DFT results

Q: What does r²SCAN+D4 give for dicopper sulfide (P4212)?
A: The mass density is 5.39 g cm⁻³, the energy relative to the most stable decomposition products is 49 meV atom⁻¹ and the DOS at EF is 0.03 per eV per atom.
In experiments on Cu2S (chalcocite, monoclinic, P21/c), the density is 5.6 g/cm³.

Task: estimate the r²SCAN+rVV10 result for BI3 (P63/mmc).
Answer: mass density 3.19 g cm⁻³, energy relative to the most stable decomposition products 91 meV atom⁻¹ and atomisation energy per atom 2.64 eV/atom
In experiments on BI3 (P63/m), the density is 3.96 g/cm³ (298 K) and the cohesive energy is 2.38 eV per atom (heats of formation).